{"compound": "F hopping along the Ir/TiN coincidence interface (Ir(111) ∥ TiN(111), N-terminated)", "system": "domain-matched at 16:13 surface unit cells, 13.9° twist, TiN carrying strains of 0.8% and 0.8%", "method": "PBEsol", "remark": "the same calculation in r2SCAN missed its lab check; an idealized interface", "relative stability of substitutional F (energy above the lowest-energy F state there) [eV]": 0.16, "relative stability of the F interstitial (energy above the lowest-energy F state there) [eV]": 0.00}
{"compound": "grain boundary diffusion of F along the Σ3(111)[11̄0] symmetric tilt boundary of fcc Rh", "method": "PBEsol", "remark": "the same calculation in r2SCAN missed its lab check", "relative stability of substitutional F (energy above the lowest-energy F state there) [eV]": 0.00, "relative stability of the F_Rh–V_Rh pair (energy above the most stable F state there) [eV]": 0.78, "relative stability of the F interstitial (energy above the lowest-energy F state there) [eV]": 1.68}
{"compound": "F diffusion along the coincidence interface of Ir(111) with Ta-terminated WC-type TaN(0001)", "system": "domain-matched at 16:13 surface unit cells, 13.9° twist, TaN carrying strains of 2.7% and 2.7%", "method": "RPBE", "remark": "the same calculation in r2SCAN missed its lab check; an idealized interface", "relative stability of substitutional F (energy above the lowest-energy F state there) [eV]": 1.45, "relative stability of the F interstitial (energy above the lowest-energy F state there) [eV]": 0.00}
{"compound": "F diffusion along the Σ11 (113)[1-10] symmetric tilt grain boundary in bcc W", "method": "RPBE", "remark": "the same calculation in r2SCAN missed its lab check", "relative stability of substitutional F (energy above the lowest-energy F state there) [eV]": 0.74, "relative stability of the F interstitial (energy above the lowest-energy F state there) [eV]": 0.00}
{"compound": "fluorine diffusion along the (112̄4)[11̄00] symmetric tilt grain boundary in hexagonal close-packed ruthenium", "method": "PBEsol", "remark": "the same calculation in r2SCAN missed its lab check", "relative stability of substitutional F (energy above the lowest-energy F state there) [eV]": 0.00, "relative stability of the F interstitial (energy above the lowest-energy F state there) [eV]": 0.11}